DFT results

* MnCo<sub>2</sub>Pb (Fm-3m, No. 225): DFT (PBEsol) electronic density of states near the Fermi level (within about 0.4 eV) 0.524 states/eV per atom, spin polarisation near the Fermi level 28.10 %, maximum site-projected spin moment 3.230 μB
* ZrV<sub>2</sub>Ga<sub>4</sub> (I4/mmm, No. 139), zirconium-site hafnium (Hf<sub>Zr</sub>), 1 in 4: r2SCAN meta-GGA electronic density of states near the Fermi level (within about 0.4 eV) 0.437 states/eV per atom
* MgRu<sub>2</sub>Ge<sub>2</sub> (P4/mbm, No. 127), neutral magnesium antisite on the ruthenium site (MgRu), 30-atom cell: r2SCAN meta-GGA electronic density of states near the Fermi level (within about 0.4 eV) 0.323 states/eV per atom
* LaRu<sub>2</sub>Ga<sub>2</sub> (I4/mmm, No. 139): r²SCAN+D3(BJ)-ATM electronic density of states near the Fermi level (within about 0.4 eV) 0.716 states/eV per atom
* HfTi<sub>4</sub>NbN<sub>6</sub> (P3m1, No. 156), neutral hafnium antisite on the titanium site (HfTi) (site 1 of 4), 48-atom cell: r2SCAN meta-GGA electronic density of states near the Fermi level (within about 0.4 eV) 0.404 states/eV per atom
* D0c Pt<sub>3</sub>Al, aluminum-site molybdenum (MoAl), 1 in 8: TM electronic density of states near the Fermi level (within about 0.4 eV) 0.526 states/eV per atom
* NaLi<sub>3</sub>Po<sub>4</sub>Se<sub>4</sub>S<sub>4</sub> (C222, No. 21): DFT (PBEsol) electronic density of states near the Fermi level (within about 0.4 eV) 0.230 states/eV per atom, alloy formation enthalpy from the I-4m2 parent compounds NaPoSeS and LiPoSeS 0.647 meV/atom
* Y2Sc2O (P4/mmm), neutral Sc-on-Y antisite, 30-atom cell: r²SCAN+rVV10 electronic density of states near the Fermi level (within about 0.4 eV) 1.074 states/eV per atom
* SnPt<sub>3</sub>Se<sub>8</sub> (P-3m1, No. 164), neutral platinum antisite on the selenium site (PtSe) (site 1 of 4), 36-atom cell: r²SCAN+D3(BJ)-ATM+SOC electronic density of states near the Fermi level (within about 0.4 eV) 0.119 states/eV per atom
* Sc<sub>2</sub>MnPt<sub>9</sub> (P4/mmm, No. 123), neutral manganese antisite on the platinum site (MnPt) (site 1 of 4), 24-atom cell: DFT-LDA electronic density of states near the Fermi level (within about 0.4 eV) 0.703 states/eV per atom, spin polarisation near the Fermi level 18.19 %, net spin magnetisation per cell 12.01 μB, maximum site-projected spin moment 3.685 μB
* Ca<sub>2</sub>Cu<sub>3</sub>InGa<sub>4</sub> (P-4m2, No. 115), neutral indium antisite on the calcium site (InCa), 30-atom cell: DFT (PBEsol) electronic density of states near the Fermi level (within about 0.4 eV) 0.407 states/eV per atom
* MgCd<sub>3</sub>Ir<sub>4</sub>Rh<sub>4</sub>Al<sub>4</sub> (P-43m, No. 215): r2SCAN meta-GGA (remark: doubtful) electronic density of states near the Fermi level (within about 0.4 eV) 0.328 states/eV per atom
* L12 PtCu<sub>3</sub>, platinum-site lutetium (LuPt), 1 in 8: r2SCAN meta-GGA electronic density of states near the Fermi level (within about 0.4 eV) 0.362 states/eV per atom
* Sc3Pd2Zn3 (P-62m), neutral Pd interstitial, 24-atom cell: HSE06 hybrid DFT electronic density of states near the Fermi level (within about 0.4 eV) 0.526 states/eV per atom
* VCr<sub>2</sub>AlB<sub>4</sub> (Pmmm, No. 47): TM electronic density of states near the Fermi level (within about 0.4 eV) 0.385 states/eV per atom
* MnCo<sub>2</sub>Ge (Fm-3m, No. 225), germanium-site platinum (PtGe), 1 in 8: vdW-DF electronic density of states near the Fermi level (within about 0.4 eV) 0.547 states/eV per atom, maximum site-projected spin moment 2.993 μB